With r2SCAN meta-GGA, we obtain for monoclinic Ru6Mn7 (C2) a smallest manganese–manganese separation d_min of 2.34 Å, a smallest ruthenium–ruthenium separation d_min of 2.40 Å and a shortest Mn–Ru distance of 2.58 Å. With r²SCAN+rVV10, we obtain for monoclinic La6GeSe5 (C2/m) a shortest La–Ge distance of 3.01 Å and a shortest La–Se distance of 3.06 Å. Calculations on tetragonal Al2Zn4Ca (I4/mmm) with r2SCAN meta-GGA yield a smallest aluminum–aluminum separation d_min of 2.60 Å, a smallest zinc–zinc separation d_min of 2.61 Å and a shortest Ca–Zn distance of 2.95 Å. With r²SCAN+rVV10, we obtain for monoclinic Nd2Pr2NCl5 (C2/m) a shortest Pr–N distance of 2.47 Å, a shortest Nd–N distance of 2.53 Å and a shortest Nd–Cl distance of 2.81 Å. Calculations on trigonal Mg2CaAsP (P3m1) with r2SCAN meta-GGA yield a shortest Mg–P distance of 2.59 Å, a shortest Mg–As distance of 2.62 Å and a shortest Ca–P distance of 3.04 Å. With r2SCAN meta-GGA, we obtain for SrBe2H6 (C2/m) a shortest Be–H distance of 1.39 Å and a shortest Sr–H distance of 2.50 Å. Calculations on triclinic ThCr2CsO8 (P-1) with r²SCAN+U yield a shortest Cr–O distance of 1.59 Å, a shortest Th–O distance of 2.19 Å and a shortest Cs–O distance of 3.25 Å. Calculations on tetragonal Rh4Mg5Y9 (P4/mmm) with r2SCAN meta-GGA yield a shortest Y–Rh distance of 2.81 Å, a smallest magnesium–magnesium separation d_min of 3.15 Å and a shortest Y–Mg distance of 3.28 Å. Calculations on Zr6Ir5Cu (Immm) with r2SCAN meta-GGA yield a shortest Zr–Ir distance of 2.82 Å and a shortest Zr–Cu distance of 2.83 Å. Calculations on TlPdPS4 (I4/mcm) with r²SCAN+rVV10 yield a shortest P–S distance of 2.05 Å, a shortest Pd–S distance of 2.33 Å and a shortest Tl–S distance of 3.29 Å. With r²SCAN+rVV10, we obtain for triclinic RhBa6O2 (P-1) a shortest Ba–O distance of 2.47 Å and a shortest Ba–Rh distance of 2.89 Å. Calculations on Er2OS2 (P21/c) with r2SCAN meta-GGA yield a shortest Er–O distance of 2.22 Å and a shortest Er–S distance of 2.70 Å.